formula  case  method  remark  mean nearest-neighbor distance of I [Å]  shortest nearest-neighbor distance of I [Å]  longest nearest-neighbor distance of I [Å]  displacement of I from the lattice site [Å]  mean nearest-neighbor distance of the replaced atom in the undoped host [Å]
C2/m β-Ga₂O₃ with 2.78% I-for-O substitution (1.6×10²¹ dopants per cm³)  periodic array of neutral dopants, site beside 3 Ga (1 of them tetrahedral), at the undoped r2SCAN lattice, site symmetry m  r²SCAN  not checked against measurements; forms that distort the whole host were lower  2.593  2.527  2.726  0.55  1.909
ZnO (P63mc) with I on 6.25% of the O sites (2.6×10²¹ cm⁻³)  periodic array of neutral dopants, at the undoped r2SCAN lattice, site symmetry 3m  r²SCAN  not checked against measurements  2.512  2.485  2.593  0.23  1.973